Relaxed structures from a DFT study of the gas-phase abstraction MoCl5 + GeH3 → MoCl4 + GeH3Cl

They can include metastable forms and fragments. Learned potentials proposed many of the starting structures.

The products' complex (5 Cl, 1 Ge, 3 H and 1 Mo atoms, triplet), relaxed in ωB97X-D3(BJ):
10
pbc="F F F"
Mo -0.998 -1.284 -0.572
Cl 0.151 -0.176 1.554
Cl 1.095 -1.841 -1.144
Cl -2.045 -2.473 1.007
Cl -1.651 0.821 -1.029
Cl -2.005 -2.24 -2.348
Ge 1.213 1.567 0.728
H 2.438 1.682 1.634
H 1.553 1.207 -0.71
H 0.25 2.738 0.881
